{"compound": "CH₃C(C)C(CH)O adsorbed on the Ru (0001) facet", "method": "rev-vdW-DF2", "net Bader charge on the adsorbate [e]": -0.98, "work function change on adsorption (one adsorbate per 1.02 nm²) [eV]": 0.22, "highest harmonic wavenumber of the adsorbate [cm-1]": 3021}
{"compound": "tetragonal CdHf", "space_group": "#129", "system": "r2SCAN-relaxed structure", "method": "PBEsol", "product ρλ of resistivity and mean free path (constant mean free path, along a) [×10⁻¹⁶ Ω m²]": 12.9, "product ρλ of resistivity and mean free path (constant mean free path, along c) [×10⁻¹⁶ Ω m²]": 18.0, "product ρλ of resistivity and mean free path (constant mean free path, from the conductivity's mean over directions) [×10⁻¹⁶ Ω m²]": 14.3}
{"compound": "decomposition AlCl₃I* → AlCl₂I* + Cl* over Al-terminated γ-TiAl(110)", "method": "optB88-vdW//rev-vdW-DF2", "remark": "the same calculation in rev-vdW-DF2 missed its lab check; only an estimate, as no saddle converged", "activation barrier from the adsorbed reactant [eV]": 0.69}
{"compound": "amorphous InGaZnO4", "system": "In atom (bonded to 5 O; 3.92 Å from the defect) at interstitial H (charge -1; as a hydroxyl; nearest metals Ga at 2.5 Å, Ga at 2.7 Å, In at 2.7 Å, Zn at 2.7 Å and Ga at 2.8 Å)", "method": "r2SCAN", "remark": "not checked against measurements; a learned potential made the glass; it may ionize in a larger cell; metals trap two of the electrons, and in HSE06 such forms are almost never as stable as charge +1; includes a lasting rearrangement of the glass; without the cell's charged background, about 0.2 eV higher per unit of positive charge; with the core hole its sign may differ", "initial-state In 1s binding-energy shift (relative to its element's mean in the defect-free film) [eV]": 0.19, "initial-state In 1s binding-energy shift (relative to the same atom without the defect) [eV]": 0.04}
{"compound": "gaseous Te(SH)⁻", "system": "singlet, anion of: (sulfanyl)tellurium", "method": "ωB97X-D3(BJ)", "zero-point energy [eV]": 0.236}
{"compound": "reaction 3 Al(CH3CH(CH2)CH3)3(g) + 1/2 [Cu(iPr-amd)]2(g) → CuAl2(s) + Al(CH3CH(CH2)CH3)2(iPr-amd)(g) + 7 CH3C(CH2)CH3(g) + 7/2 H2(g)", "system": "iPr-amd: N,N'-diisopropylacetamidinate", "method": "ωB97M(2) with measured sublimation enthalpies and rev-vdW-DF2's formation energy of the solid", "remark": "the same calculation in ωB97M-V missed its lab check", "reaction enthalpy at 298 K [eV]": 2.55}
{"compound": "gaseous Re(O)Me⁺", "system": "quartet, cation of: methyloxorhenium", "method": "r²SCAN-D4//ωB97X-D3(BJ)", "remark": "the doublet is spin-contaminated, so the true gap may differ much; a ground state's spin is unsure", "electronic energy of the doublet relative to the quartet [eV]": 0.25}
{"compound": "substitutional Mg on the Al site at the Σ5(310)[001] symmetric tilt grain boundary of CsCl-type RuAl", "system": "1.18 at/nm² of solute", "method": "PBEsol + Landauer transport", "remark": "the same calculation in r2SCAN missed its lab check on pure metals' clean boundaries; may not be converged", "specific resistance added to the clean boundary's [fΩ m²]": 0.030, "specific resistance [fΩ m²]": 2.28, "mean electron reflection probability [%]": 74.9, "Landauer conductance per area [×10¹⁵ S/m²]": 0.3289}
{"compound": "the gas-phase dissociative ionization e⁻ + NiPr → iPr⁺ + N + 2 e⁻", "system": "parent molecule: isopropylnitrene", "method": "PBE0-D3(BJ)//ωB97X-D3(BJ)", "remark": "not checked against measurements", "thermochemical threshold energy at 0 K [eV]": 10.55}
{"compound": "bare Mo(110)", "system": "Mo(CO)6 adsorbed on a full inhibitor layer of bis(dimethylamino)dimethylsilane (bound by SiMe2(NMe2)2 → SiC6H17N2* + ½ H2; 2.0 per nm²), 1.54 nm² cell", "method": "rev-vdW-DF2//r²SCAN+rVV10", "remark": "not checked against measurements", "molecular adsorption energy (negative if bound) [eV]": -0.44}
{"compound": "bulk solid Al(C₇H₁₃N)Cl₂H (C₇H₁₃N structure in SMILES: C₁CN₂CCC₁CC₂)", "system": "molecular crystal, space group P21/c, hypothetical packing copied from the Ga analogue", "method": "rev-vdW-DF2", "remark": "this method missed its lab check on differences between like compounds; probably too high, as the crystal has no thermal expansion or disorder", "sublimation entropy at 298 K and 1 bar [J/(mol K)]": 193}
{"compound": "vitreous HfSiO₄", "system": "reaction Hf-O + HCl → Hf-Cl + H-O of one molecule with one Hf-O bond, at one 2.16 Å bond picked as typical, with the attacked Hf bonded to 7 O, and the leaving O to 1 Si and 2 Hf at angles of 91° and 137° to the bond, in the product", "method": "r²SCAN+rVV10", "remark": "a learned potential made the glass; the attacked bond doesn't fully break", "distance from the attacked Hf to the leaving O [Å]": 2.47, "distance from the attacked Hf to the molecule's Cl [Å]": 2.64, "distance from the molecule's Cl to the transferred H [Å]": 1.71, "distance from the leaving O to the transferred H [Å]": 1.06}